When the reaction O-H* + Ge2H6 → O-GeH2(GeH3)* + H2 on amorphous Si2N2O slab bearing NH2 (1.7 nm⁻²), OH (3.4 nm⁻²) and NH (3.4 nm⁻²) (simulation cell cross-section 1.18 nm²) is calculated with optB88-vdW//r2SCAN+rVV10 (remark: not checked against measurements; its edge-sharing tetrahedra may be unusually reactive; one patch of a glass that a learned potential made; the slab has a lower form), the reaction energy to the adsorbed products, relative to the separated reactants is -0.43 eV, the reaction energy including product desorption, relative to the separated reactants is -0.36 eV, the reaction energy from the separated reactants to the separated products, with the surface annealed is -0.45 eV and the ΔE_des (gaseous product) is 0.08 eV. We ran ωB97M-V//r2SCAN+rVV10 on the reaction Mo(MeCp)(CO)2(NO) → Mo(CO)2(NO)* + MeCp* (opening one of the surface's Si-Si bonds; Mo(MeCp)(CO)2(NO) = dicarbonyl(methylcyclopentadienyl)(nitrosyl)molybdenum) on dimerized Si(100)-(2×1) surface saturated with one H atom per dimer atom (simulation cell cross-section 1.18 nm²) (remark: not checked against measurements) and found that its reaction energy to the adsorbed products, relative to the separated reactants is 1.74 eV. We ran optB88-vdW//rev-vdW-DF2 on SiCl3F* dissociation into SiCl3* and F* on the Si-terminated C49-TiSi2(021) surface (a < c < b) (remark: not checked against measurements) and found that its reaction energy at infinite separation of the adsorbed species is -0.54 eV. We ran HSE06-D3(BJ)//r2SCAN+rVV10 on the reaction [C4H9S]* + Ru(EtCp)2 → EtCp* + [C4H9S]Ru(EtCp) (Ru(EtCp)2 = bis(ethylcyclopentadienyl)ruthenium) at a full inhibitor layer of butanethiol (bound by BuSH + OH* → C4H9S* + H2O; 2.7 per nm²) on amorphous TiO2 surface with an OH density of 4.1 nm⁻² (simulation cell cross-section 1.46 nm²) (remark: not checked against measurements; one patch of a glass that a learned potential made; the separated products may be too high) and found that its reaction energy including product desorption, relative to the separated reactants is 1.82 eV. We ran ωB97M-V//r2SCAN+rVV10 on the reaction Zr(NMe2)4 → Zr(NMe2)3* + NMe2* (Zr(NMe2)4 = tetrakis(dimethylamido)zirconium) on amorphous Al2O3 surface with an OH density of 7.2 nm⁻² (simulation cell cross-section 1.11 nm²) (remark: not checked against measurements; one patch of a glass that a learned potential made; other bonds change too; the slab has a lower form) and found that its ΔE, separated reactants → adsorbed products, annealed surface is -1.54 eV. When the reaction N-H* + TaCl5 → N-TaCl4* + HCl on amorphous Si3N4 with 4.3×10¹⁴ cm⁻² NH2 and 4.3×10¹⁴ cm⁻² NH (simulation cell cross-section 1.16 nm²) is calculated with r2SCAN+rVV10 (remark: not checked against measurements; its edge-sharing tetrahedra may be unusually reactive; one patch of a glass that a learned potential made; the adsorbed by-product has given its proton to another atom; the slab has a lower form), the reaction energy to the adsorbed products, relative to the separated reactants is -1.47 eV and the ΔE_des (gaseous product) is 0.77 eV. We ran RPBE//r2SCAN+rVV10 on the reaction hexyne → C6H10* (in which its C bonds to the surface's N; hexyne = 3-hexyne) on bare (100) face of TiN (simulation cell cross-section 1.16 nm²) (remark: not checked against measurements) and found that its reaction energy to the adsorbed products, relative to the separated reactants is 0.78 eV. When the reaction O-H* + HfCl4 → O-HfCl3* + HCl at a full inhibitor layer of trimethoxy(propyl)silane (bound by Si(nPr)(OMe)3 + H* → SiC5H13O2* + CH4O; 2.5 per nm²) on amorphous HfO2 surface with an OH density of 6.7 nm⁻² (simulation cell cross-section 1.19 nm²) is calculated with rev-vdW-DF2//r2SCAN+rVV10 (remark: not checked against measurements; one patch of a glass that a learned potential made), the reaction energy including product desorption, relative to the separated reactants is 0.38 eV.